With r²SCAN, we obtain for TiVS3 (P21/m) a mean net atomic charge of Ti from Bader analysis of 1.71 e, a mean net atomic charge of V from Bader analysis of 1.47 e and a mean net atomic charge of S from Bader analysis of -1.06 e.

Calculations on C$_{14}$H$_{14}$BrNO$_4$ (P2$_1$, no. 4) with r2SCAN + SOC yield a spin-orbit-induced spin splitting in the valence band of 1 meV and a CB spin splitting of 0.00 meV.

Calculations on ScRhPdBi (F-43m) with r²SCAN yield a bare plasma frequency ω$_{pl}$ of 4.79 eV, a root-mean-square Fermi velocity of 5.29 ×10⁵ m/s and a ρ·λ of 11.9 ×10⁻¹⁶ Ω m².

With r2SCAN+rVV10, we obtain for Bi$_4$Au$_3$AgBa$_2$ (P-4m2, no. 115) an absorption cross section per unit volume of a small sphere in water from 400 to 700 nm of 15 μm²/μm³ and an absorption cross section per unit volume of a small sphere in water from 700 to 1350 nm of 6.5 μm²/μm³.

With r²SCAN, we obtain for Os$_7$Er$_4$Ge$_6$ (Im-3m, no. 229) a stiffness coefficient c$_{11}$ of 319 GPa, a stiffness coefficient c$_{12}$ of 123 GPa and a stiffness coefficient c$_{44}$ of 95.5 GPa.

Calculations on Fe$_3$MnMo$_2$ (P6$_3$/mmc, no. 194) with r²SCAN yield an average Bader volume of Mo of 15.7 Å³, an average Bader volume of Mn of 11.3 Å³ and an average Bader volume of Fe of 11.8 Å³.

With r2SCAN+U, we obtain for NiAgK$_2$Cl$_6$ (I4/m, no. 87) a Ni–Cl nearest-neighbor distance of 2.35 Å, an Ag–Cl nearest-neighbor distance of 2.47 Å and a K–Cl nearest-neighbor distance of 3.23 Å.

Calculations on Cr$_5$Si$_3$B (P6$_3$/mcm, no. 193) with r²SCAN yield a product of resistivity and electron mean free path along the least favourable axis of 25.4 ×10⁻¹⁶ Ω m² and a spin polarisation of the current of -23 %.

Calculations on Ga$_3$ZnLa (I4mm, no. 107) with r²SCAN yield a La 5d orbital occupancy per atom of 2.2, an occupied La 5d band centre relative to E$_F$ of -2.67 eV, a La 4f orbital occupancy per atom of 0.2, an occupied La 4f band centre relative to E$_F$ of -1.55 eV, a Zn 3d orbital occupancy per atom of 9.9 and an occupied Zn 3d band centre relative to E$_F$ of -7.91 eV.

Calculations on Sn$_4$BiTe$_5$ (I4/m, no. 87) with r2SCAN+rVV10 yield an enthalpy of formation of -0.22 eV/atom.

With r²SCAN, we obtain for Pb$_2$Zn$_2$K$_3$Rb (Pm, no. 6) a magnitude of the Zn quadrupole coupling constant of 34.6 MHz and a max. NQR freq. (Zn) of 10.2 MHz.

Calculations on HfPdKF$_7$ (Pnna, no. 52) with r²SCAN yield an average Bader volume of K of 19.6 Å³, an average Bader volume of Pd of 14.9 Å³, an average Bader volume of Hf of 9.5 Å³ and an average Bader volume of F of 14.2 Å³.

With r²SCAN, we obtain for Sn$_9$Ir$_4$Sc$_{11}$ (Cmmm, no. 65) a DOS at E$_F$ of 0.45 per eV per atom.

Calculations on Pd$_3$SrP (Cm, no. 8) with r²SCAN yield an average interband contribution to Im(ε) in the 800–2500 nm range of 23.

Calculations on rutile TaO2 (P42/mnm) with r²SCAN yield a DOS at E$_F$ of 0.37 per eV per atom.

Calculations on Al$_7$Zn$_3$Ag$_2$ (P2/m, no. 10) with r²SCAN yield a bandwidth of hyperbolic dispersion of 0.00 eV and an average interband contribution to Im(ε) in the 800–2500 nm range of 87.

Calculations on SnCoMgF$_6$ (P312, no. 149) with r2SCAN+U yield a m$_h$ (∥ ab) of 2.0 mₑ and a c-axis hole mass m$_h$,c of 1.8 mₑ.

With r²SCAN, we obtain for Co$_{14}$FeGe (P4/mmm, no. 123) a Ge 4p orbital occupancy per atom of 3.3 and an occupied Ge 4p band centre relative to E$_F$ of -5.02 eV.

With r²SCAN, we obtain for AlNiHfLi (F-43m, no. 216) an electron DOS effective mass of 4.2 mₑ, a 300 K effective density of conduction-band states N$_C$ of 2.1e+20 per cm³, a ΔE to next CB of 1.44 eV, a hole effective mass m$_h$* of 0.89 mₑ, a valence-band density-of-states effective mass of 4.9 mₑ and an effective density of states in the valence band at 300 K of 2.7e+20 per cm³.

Calculations on Ir$_5$Y$_3$B$_2$ (P4/mbm, no. 127) with r²SCAN yield an Y 4d orbital occupancy per atom of 2.1, an occupied Y 4d band centre relative to E$_F$ of -2.80 eV, an Ir 5d orbital occupancy per atom of 7.9, an occupied Ir 5d band centre relative to E$_F$ of -3.11 eV, a B 2p orbital occupancy per atom of 2.5 and an occupied B 2p band centre relative to E$_F$ of -4.88 eV.

Calculations on Bi$_2$P$_4$O$_{13}$ (C2/c, no. 15) with r²SCAN yield an effective electron mass in the c direction of 0.87 mₑ, an electron effective mass along the b axis of 1.4 mₑ and an effective electron mass along a* of 7.2 mₑ.

With r²SCAN, we obtain for Nb$_3$Ta$_4$Hf (P4/mmm, no. 123) an interband ε$_2$ at 3 eV of 16 and an interband ε$_2$ at 5 eV of 17.

Calculations on SnErLi (P6$_3$mc, no. 186) with r²SCAN yield a product of resistivity and electron mean free path along the least favourable axis of 67.6 ×10⁻¹⁶ Ω m².

Calculations on B2 TiPt (Pm-3m) with r²SCAN yield an interband ε$_2$ at 3 eV of 8.4 and an interband ε$_2$ at 5 eV of 12.